Computed values

C6H6N2O2Se (No. 2) by HSE06+D3(BJ) => theoretical energy band gap 3.40 eV
Zn2Pb3S3Se2 (No. 44) by DFT-HSE06 => theoretical energy band gap 0.60 eV
Na3VTe4 (No. 160), external pressure of 3 GPa by DFT-HSE06 => theoretical energy band gap 0.68 eV
anti-La2O3-type Mg3N2, +3% biaxial strain parallel to (11-20), zero out-of-plane strain by mBJ => theoretical energy band gap 2.59 eV [experiment: unstrained Mg3N2 (anti-bixbyite, Ia-3): band gap 2.8 eV]